Computed values

Formula  Space group  Case  Functional  Result
MoAl  P4/nmm  -  HSE  computed Eg 0.00 eV
Sr4AuZn3  Pmm2  -  r²SCAN  N(E) within ~0.4 eV of EF 0.756 states/eV per atom
Ca4GeTeSe4  I4/m, no. 87  -  r²SCAN  electron effective mass 0.13 mₑ
Mg2Ta2O7  P-1  (010) surface, 10.3 Å film  HSE  computed Eg 5.75 eV